{"compound": "Ga₂O₃ (amorphous)", "system": "O atom (neighbours Ga at 1.83 Å (which has 4 O), Ga at 2.01 Å (5 O), Ga at 2.10 Å (5 O); 2.22 Å from the defect) at an O vacancy (charge +2; the missing O was bonded to 3 Ga; nearest metals Ga at 1.8 Å, Ga at 2.5 Å, Ga at 2.5 Å, Ga at 2.5 Å and Ga at 3.1 Å)", "method": "r²SCAN ΔSCF", "remark": "not checked against measurements; a learned potential made the glass; includes a lasting rearrangement of the glass; without the cell's charged background, about 0.2 eV higher per unit of positive charge", "ΔBE(O 1s) relative to the O mean in the defect-free film [eV]": 0.08}
{"compound": "TiN(111), with a full layer of NH in the places of the next N", "system": "surface N atom (bonded to 3 Ti; accepting an H bond from N; 0.1 Å above the adsorbate-free surface's top heavy atom) beside reacted NF3 (split into F2HN (with H from the slab, with no bond to the surface) and F (on Ti)), coverage 1.08 per nm²", "method": "PBEsol ΔSCF on r²SCAN+rVV10 geometries", "remark": "its lab check passed, but had no case like this; an idealized termination; other products may be lower", "binding energy of the N 1s photoemission line (zero at the Fermi level, calibrated using one measured line) [eV]": 396.07, "N 1s binding energy shift relative to the substrate peak [eV]": -1.36}
{"compound": "non-crystalline In–Ga–Zn oxide with [In]:[Ga]:[Zn] = 1:3:2", "system": "12 O atoms (those within 4 Å of the defect) at an O vacancy (charge +2; the missing O was bonded to 2 In, 1 Ga and 1 Zn; nearest metals Zn at 2.2 Å, In at 2.3 Å, In at 2.3 Å, Ga at 2.9 Å and Ga at 3.2 Å)", "method": "r2SCAN meta-GGA", "remark": "not checked against measurements; a learned potential made the glass; without the cell's charged background, about 0.2 eV higher per unit of positive charge", "mean initial-state O 1s core-level shift (CLS) in binding energy vs. the same atoms without the defect [eV]": 0.36}
{"compound": "non-crystalline In–Ga–Zn oxide with [In]:[Ga]:[Zn] = 5:1:6", "system": "Zn atom (bonded to 5 O and 1 H; to 5 O without the defect; 1.86 Å from the defect) at interstitial H (charge -1; as H on metal; nearest metals Zn at 1.6 Å, Zn at 1.9 Å, In at 2.0 Å, Zn at 2.2 Å and In at 3.4 Å)", "method": "r2SCAN meta-GGA", "remark": "such values missed their lab check; a learned potential made the glass; usually not the lowest form at this charge", "⁶⁷Zn NMR quadrupolar coupling parameter C_Q [MHz]": 13.4, "asymmetry parameter of the nuclear quadrupole interaction": 0.09}
{"compound": "non-crystalline In–Ga–Zn oxide with [In]:[Ga]:[Zn] = 1:4:1", "system": "In atom (bonded to 6 O; 3.95 Å from the defect) at an O vacancy (charge 0; the missing O was bonded to 1 In and 2 Ga; nearest metals Ga at 1.3 Å, In at 1.9 Å, Ga at 2.0 Å, Zn at 3.3 Å and Ga at 3.4 Å)", "method": "r2SCAN meta-GGA", "remark": "such values missed their lab check, which had only other elements; a learned potential made the glass", "indium-115 quadrupolar coupling C_Q [MHz]": -166, "asymmetry parameter of the nuclear quadrupole interaction": 0.63}
{"compound": "zinc-blende silicon carbide", "system": "gold-for-silicon substitution, 3C polytype, charge -2, spin 1/2, about Cs symmetry, nucleus: Si with 4 C at 1.82 to 1.90 Å, 1.82 Å from the atom with the most spin", "method": "r²SCAN on HSE06 geometries", "integrated spin magnetization in the atom's Voronoi volume [electrons]": 0.000}
{"compound": "bare Mo(110)", "system": "reacted WOCl4 (split into Cl3OW (on Mo) and Cl (on Mo)), coverage 0.89 per nm²", "method": "r²SCAN on r²SCAN+rVV10 geometries", "remark": "other products may be lower", "work function with the adsorbate present [eV]": 4.73}
{"compound": "anatase-type TiO₂ doped with 1 Ti-site Er and 1 O-site F per 16 formula units", "system": "lowest arrangement found, stress-free, space group Pm, the ideal anatase cell's axes a ≤ b, single domain at 0 K and fixed strain", "method": "r²SCAN+rVV10 with PBEsol's Born charges and ε∞", "remark": "this method missed its lab check; functionals disagree over twofold along one direction; functionals disagree on whether it's polar; the cell is polar, so this may be a frozen ferroelectric's response", "isotropic average of the static dielectric tensor": 48.8, "total (electronic + ionic) dielectric constant along a": 50.4, "static relative permittivity along the b axis": 69.7, "c-axis static dielectric constant": 26.2}
{"compound": "organosilicate glass (SiCOH) with one methyl group to each Si (modelled as Si22C22O33H66)", "system": "reaction Si-O + CH3OH → Si-OCH3 + H-O of one molecule with one Si-O bond, at one 1.63 Å bond picked as typical, with the attacked Si bonded to 3 O and 1 C, and the leaving O to 2 Si at an angle of 130° to the bond", "method": "r²SCAN on r²SCAN+rVV10 geometries", "remark": "the same calculation in r2SCAN+rVV10 missed its lab check on reaction energies; the glass is a bond-switching model", "ΔE_rxn (vs. free molecule + empty glass, negative = favourable) [eV]": 0.37}
{"compound": "alpha-aluminum oxide", "system": "silver-for-aluminum substitution, charge -1, spin 1/2, about C1 symmetry, nucleus: O with 3 Al at 1.79 to 1.91 Å and 1 Ag at 2.08 Å, 2.08 Å from the atom with the most spin", "method": "HSE06 hybrid DFT", "net p-electron spin within the atom's projector augmented-wave sphere [electrons]": 0.054}
{"compound": "PFO adsorbed on Pt(111)", "method": "RPBE//rev-vdW-DF2", "remark": "the same calculation in rev-vdW-DF2 missed its lab check", "formation energy referenced to gas-phase H₂O, PH₃, HF and H₂ [eV]": -1.39}
{"compound": "reactant complex of the gas-phase ligand exchange MoO2(acac)2 + SiH2I2 → MoO2(acac)I + SiH2IOC(CH3)(CHC(CH3)(O))", "system": "singlet; acac: acetylacetonate", "method": "ωB97M-V//ωB97X-D3(BJ)", "remark": "not checked against measurements", "ΔH(298 K) relative to separated reactants [kJ/mol]": -30.0}
{"compound": "gaseous BFBr2", "system": "name: dibromofluoroborane", "method": "binary-encounter-Bethe (BEB) theory on G0W0 levels//ωB97X-D3(BJ)", "remark": "not checked against measurements", "100 eV total electron ionisation (EI) cross-section [Å²]": 10.1, "200 eV total electron ionisation (EI) cross-section [Å²]": 7.95, "500 eV total electron ionisation (EI) cross-section [Å²]": 4.64, "1000 eV total electron ionisation (EI) cross-section [Å²]": 2.81}
{"compound": "MgO", "space_group": "Fm-3m", "system": "Sc on Mg's site next to interstitial H, in its lowest form at each charge", "method": "HSE06 hybrid DFT", "remark": "the pair may not be bound; not checked against measurements", "V_rel (q = +2, EF = VBM) [Å3]": 10.9, "Ω_rel for q = +2 with EF at the conduction-band minimum [Å3]": 31.6, "sensitivity of the defect formation energy to biaxial tensile strain in the (001) plane, charge state +2, electron chemical potential at the VBM [meV/%]": -155, "strain derivative of the defect formation energy for uniaxial stress along [110] (tensile strain positive), charge state +2, EF at the VBM, minimum over defect orientations [meV/%]": -93, "maximum strain derivative of the defect formation energy over orientations, uniaxial tension along [110], charge state +2, Fermi level at the VBM [meV/%]": -55}
{"compound": "gaseous Al(NEt2)2", "system": "name: bis(diethylamido)aluminium", "method": "binary-encounter-Bethe (BEB) theory on Hartree-Fock orbitals with an ωB97M-V threshold", "remark": "this method missed its lab check", "maximum total ionisation cross section by electron impact [Å²]": 28.8}
{"compound": "α-quartz silicon dioxide", "system": "arsenic–gallium defect pair (As(Si)–Ga(Si)), charge -1, spin 1/2, about C1 symmetry, nucleus: O with 1 Si at 1.62 Å and 1 As at 1.88 Å, 1.88 Å from the atom with the most spin", "method": "r²SCAN on HSE06 geometries", "remark": "this charge is never the stable one; in a test radical the isotropic part was over 25% off the all-electron value", "¹⁷O isotropic hyperfine coupling constant [MHz]": -109, "electron–nuclear dipolar coupling constant T for ¹⁷O (A∥ = A_iso + 2T) [MHz]": -43.9}